Simulation summary

formula, symmetry, case, functional, remark, result, experiment
wurtzite ZnO, P63mc, -, revPBE, -, theoretical smallest direct gap 1.032 eV, band gap = 3.3 eV (298 K)
rhombohedral La2ScAlO6, #148, "biaxial ε_∥ = +1.6%, (0001) plane", PBE, -, strain normal to the (0001) plane -0.971 %, -
orthorhombic aluminium tantalate, #36, -, r2SCAN, doubtful: it includes the strain energy of another functional's geometry, energy of formation -2.94 eV per atom, -
orthorhombic TiVO4, #31, "biaxial ε_∥ = +0.5%, (001) plane", MACE-MPA-0 (machine-learned potential), -, volume 10.6 Å³ per atom, -
cubic CaMgGe, #216, -, SevenNet-0 (machine-learned potential), -, bulk modulus 41 GPa, -
InGa2P3, P3m1, "-3% uniaxial strain along [0001], other dimensions held", PW91, -, theoretical band gap 1.04 eV, -
In7P5As2, R3m, -, MACE-MPA-0 (machine-learned potential), -, lowest optical phonon at the zone centre (negative if imaginary) 27.31 cm⁻¹, -
monoclinic trivanadium tetrasulfide, #12, NM calculation, PBE, -, theoretical band gap 0.00 eV, -
rhombohedral NaNCO, #160, +2.4% [0001] uniaxial strain, LDA, -, static permittivity 4.3, -
tetragonal BaPd2PAs, #123, "biaxial ε_∥ = +2%, (001) plane", MACE-MPA-0 (machine-learned potential), -, "energy relative to the unstrained cell 4.064 meV/atom; mean in-plane stress, positive in tension 1.472 GPa", -
tetragonal Cs2Rb2Cl3Br, #99, "biaxial ε_∥ = +1.6%, (100) plane", PBE+D4, -, "energy relative to the unstrained cell 1.643 meV/atom; mean in-plane stress, positive in tension 0.443 GPa", -
Nd2ZnTiO6, P4/mmm, -, PBEsol, -, energy of formation -2.83 eV per atom, -